Computed values

* Nb$_3$Se$_2$S$_4$ in P3m1, #156: r2SCAN+rVV10 μ$_{0M}$ 0.16 T, spin polarisation at the Fermi level -56 %